Calculated properties

Crystal & Space group & Case & Functional & Remark & Result \\
\hline
gaseous GaH(OH2) & - & name: aquahydridogallium & PBE0-D3(BJ)//ωB97X-D3(BJ) & not checked against measurements & VIE 7.59 eV; adiabatic ionisation energy 7.27 eV; adiabatic electron affinity (AEA) with the anion as a loose complex of fragments 0.40 eV; vertical electron detachment energy of the weakly bound anionic fragment complex 0.63 eV \\
SiH3(NEt2) adsorbed on hydroxylated anatase TiO2(001), with 4.7 terminal OH per nm² & - & coverage 0.78 per nm², reacted: SiC4H14N (with H from the surface, unbound) & HSE06-D3//r2SCAN+rVV10 & not checked against measurements; the real surface's reconstruction is left out; other products may be lower & adsorption energy with surface reaction, referenced to the gas-phase molecule (exothermic negative) -1.08 eV \\
monoclinic HfO2 & - & Sn-for-Hf substitution complexed with a N-for-O substitution (SnHf–NO), charge -1, on the O site with 4 Hf at 2.14 to 2.25 Å, atom: Sn with 6 O at 2.05 to 2.54 Å and 1 N at 2.06 Å, part of the defect & r2SCAN ΔSCF & such values missed their lab check, which had only other elements & Sn 3d BE shift referenced to the tin-on-hafnium defect with charge 0 -0.62 eV; Sn 3d initial-state CLS vs. Sn_Hf (q = 0) -0.52 eV; final-state contribution to the Sn 3d core-level shift relative to Sn on the Hf site in charge state 0 -0.10 eV \\
amorphous InGaZnO4 & - & Zn atom (neighbours O at 1.95, 1.98, 2.07 and 2.11 Å; H at 1.69 Å; nearest metal Zn at 2.72 Å; 1.69 Å from the defect) at interstitial H (charge 0; as H on metal; nearest metals Zn at 1.7 Å, Ga at 2.2 Å, Zn at 2.8 Å, Ga at 2.8 Å and Ga at 3.0 Å) & LAK on r2SCAN geometries & a learned potential made the glass; this form is never the stable one in HSE06 & site-projected s spin magnetisation (PAW sphere) -0.014 electrons; α minus β p-electron population in the atom's PAW sphere 0.013 electrons; d-orbital spin population in the atom's PAW sphere 0.080 electrons \\
antipolar orthorhombic (Pbca) ZrO2 with La on 6.25% of the cation sites, Y on 6.25% of the cation sites and compensating vacancies on 3.12% of the O sites & - & stress-free, one quasi-random Zr28La2Y2O62 cell & PBEsol & not checked against measurements; the polar phase is strongly distorted & total energy relative to the ferroelectric orthorhombic phase (Pca21) 2.3 meV per formula unit \\
the 180° domain wall on (110) in polar orthorhombic (Pca21) Hf0.5Zr0.5O2 & - & with the tetragonal pattern kept and the polar layers in register, cations ordered in planes that alternate along c & LDA on r2SCAN+rVV10 geometries & not checked against measurements; the cell's two walls differ & γ_DW 339.4 mJ/m²; barrier to translate the whole wall by one step with each O remaining in its original cation tetrahedron 80.9 mJ/m² \\
cleavage of CH2OH* into CH2* and OH* on MnP-type RhSi(011) terminated by Si (axis convention b < a < c) & - & - & RPBE//rev-vdW-DF2 & not checked against measurements & reaction energy with each species adsorbed separately -1.02 eV \\
the reaction NbCl5* + SiH3* → NbCl4* + SiH3Cl* on Si-terminated NbSi2(10-12) & - & - & harmonic transition-state theory on RPBE//rev-vdW-DF2 & only an estimate, as no saddle converged; further bonds break past the saddle & common logarithm of the rate constant of the forward reaction in s⁻¹ per site, at 200 °C and unit coverages -3.1; common logarithm of the rate constant of the forward reaction in s⁻¹ per site, at 300 °C and unit coverages -0.2; common logarithm of the rate constant of the forward reaction in s⁻¹ per site, at 400 °C and unit coverages 1.9; log10 of the backward rate constant in site⁻¹ s⁻¹ at 300 °C and unit coverages -2.2 \\
Al & Fm-3m, #225 & jump of one solute In atom into a neighboring Al vacancy, d = 2.83 Å, Δ(x, y, z) = (0, 0.5, 0.5) in fractional coordinates & RPBE + a wind-force scattering model & the same calculation in r2SCAN missed its lab check & wind effective valence times resistivity, K, with the current parallel to the atomic jump (negative sign for a wind force along the electron flow) -91 micro-ohm cm \\
Al3Ti & I4/mmm & Ti vacancy, D022 structure & r²SCAN & this method missed its lab check on diffusion in compounds & migration barrier in the basal plane 2.87 eV; activation energy for diffusion in the basal plane (formation + migration), stoichiometric crystal at 300 °C 4.36 eV \\
bare zinc-blende ZnS(110) & - & recoil ejection of S from the surface, kick along the outward normal to the S atom, which has 3 S-Zn bonds to the surface and lies 0.01 Å below the highest atom, 1.22 nm² cell at 0 K & RPBE on r2SCAN geometries & not checked against measurements & unrelaxed removal energy of neutral S (all atoms fixed) 5.89 eV \\
clean tungsten (110) surface & - & reaction Ru(tmm)(CO)3 → C7H5O3Ru* + H* (by C-H scission; Ru(tmm)(CO)3 = tricarbonyl(trimethylenemethane)ruthenium) at a full inhibitor layer of acetylacetone (enol) (bound by Hacac → C5H7O2* + ½ H2; 2.7 per nm²), 1.48 nm² supercell, gas pressure 10 Pa & transition-state theory on r2SCAN+rVV10 & not checked against measurements; assumes that the H is carried off; from a constrained structure, not a true saddle; the top may be a constrained point on the way into the layer; with estimated vibrations & log10(net TOF / s⁻¹) at 150 °C, without competing reactions -28.0; log10(net TOF / s⁻¹) at 250 °C, without competing reactions -23.4; log10(net TOF / s⁻¹) at 350 °C, without competing reactions -20.2 \\
gas-phase reaction BiH2(NHMe) → BiH + MeNH2 & - & - & CCSD(T)//PBE0-D3(BJ) & not checked against measurements; the products need a change of spin & enthalpy of activation at 298 K (one step) 142.4 kJ/mol \\
COOH* → CO2* + H* on the Si-terminated CoSi2(111) surface & - & - & rev-vdW-DF2 & not checked against measurements & reaction energy with each species adsorbed separately -0.33 eV \\
amorphous Ga2O3 & - & Ga atom (bonded to 4 O; to 5 O without the defect; 2.71 Å from the defect) at an O vacancy (charge +2; the missing O was bonded to 3 Ga; nearest metals Ga at 2.3 Å, Ga at 2.4 Å, Ga at 2.7 Å, Ga at 3.0 Å and Ga at 3.3 Å) & HSE06 on r2SCAN geometries & such values missed their lab check; a learned potential made the glass; the sign means little, as η is near 1 & ⁷¹Ga NMR quadrupolar coupling parameter C_Q 39.7 MHz \\
rutile TiO2 with 2 Al for Ti and 1 O vacancy in 12 formula units & - & lowest arrangement found, stress-free, space group Pm, the ideal rutile cell's axes a ≤ b, single domain at 0 K and fixed strain & r2SCAN+rVV10 with PBEsol's Born charges and ε∞ & this method missed its lab check; the cell is polar, so this may be a frozen ferroelectric's response; undoped rutile TiO2 comes out much too soft & min. principal dielectric constant (static) 59.5; middle eigenvalue of ε_static 90.4; largest principal static dielectric constant 238 \\
β-Si3N4 & P63/m & P on Si's site next to a vacancy of N, charge -1, spin 1/2, on the N site with 3 Si at a mean 1.74 Å, about C1 symmetry, nucleus: P with 3 N at 1.74 to 1.78 Å, part of the defect and with the most spin & DD-PBE0 on HSE06 geometries & this charge is never the stable one; the isotropic part lacks core polarization & ³¹P Fermi contact hyperfine constant -174 MHz; b(³¹P) (A∥ = a + 2b) 50.2 MHz \\
Si-I & - & interstitial Y (Y_i), charge-state-specific ground-state geometry & r²SCAN & the spin is unsure & principal value of the isotropic elastic dipole tensor, P, for q = 0 (positive = expansive) 12.7 eV \\
BaF2(111) slab & - & reaction Ba* + 2 F* + Al(CH3)3(g) → Ba vacancy + BaF(CH3)(g) + AlF(CH3)2(g) at a top Ba atom (originally bonded to 7 F), surface area of 1.48 nm² per cell & RPBE//r2SCAN+rVV10 & r2SCAN+rVV10 missed its lab check on which materials etch & overall ΔE per removed atom 5.03 eV \\
NiAl & Pm-3m & Pd on Ni's site & PBEsol + defect scattering theory & not checked against measurements; may not be converged with the cell's size & residual resistivity per atomic percent in the dilute limit 0.271 μΩ cm per at.% \\
adsorbate-free Ru(0001) & - & band of the antisymmetric deformation of CH3 bonded to C (2 modes per cell) at the reacting site after the step EtSH → SEt* + H* (EtSH dissociates at a bond to H), in-plane cell area of 1.0 nm² & PBEsol & not checked against measurements; the product may have lower forms & integrated IR absorption intensity per cell, polarised along the surface normal 3.5 km/mol \\
Cl-terminated Si0.5Ge0.5(100)-(2×1) (one Cl per dimer atom) & - & reaction SiH4 → SiH3* + H* (opening one of the surface's Si-Ge bonds), A = 1.22 nm² per cell & r2SCAN+rVV10 & one random arrangement of the alloy & d_TS(Si–Ge) of the bond formed in the reaction 2.87 Å; d_TS(H–Si) of the bond formed in the reaction 1.58 Å; d_TS(Si–H) of the bond cleaved in the reaction 1.63 Å; d_TS(Ge–Si) of the bond cleaved in the reaction 3.26 Å; lower limit on the imaginary-mode wavenumber at the TS 206 cm-1 \\
perovskite-structured SrTiO3 & - & (001) film clamped to the lattice of SrMoO3, space group Ima2, pseudocubic axes a ≤ b & LDA & the same calculation in r2SCAN+rVV10 missed its lab check; the cell is polar, so this may be a frozen ferroelectric's response; r2SCAN+rVV10 missed a lab check of how strain shifts anatase's soft mode; omits the quantum motion that keeps real SrTiO3 non-polar & soft TO mode frequency for E ∥ a 36 cm-1; wavenumber of the soft transverse optical phonon polarised along b 36 cm-1; soft-mode frequency along the c axis 69 cm-1; fraction of the a-axis ionic permittivity due to the soft mode 0.41; b-axis soft-mode contribution normalized to the b-axis ionic dielectric constant 0.41; proportion of the ionic dielectric response along c arising from the soft phonon 0.15 \\
Cu2O(100) with 5.6×10¹⁴ cm⁻² bridging OH (copper native oxide model) & - & reaction C3H9Si* + H2O → C3H10OSi + H* at a full inhibitor layer of (dimethylamino)trimethylsilane (bound by SiMe3(NMe2) + H* → SiC3H9* + C2H7N; 2.8 per nm²), A = 1.43 nm² per cell & r2SCAN+rVV10 & this method missed its lab check on layers' densities and losses & activation barrier relative to the adsorbed state 1.37 eV; ΔE‡ relative to the separated reactants 1.06 eV; reaction energy from the separated reactants to the adsorbed products -0.32 eV; overall energy change of reaction from isolated reactants to isolated products 0.51 eV; desorption energy of the gaseous by-product 0.83 eV \\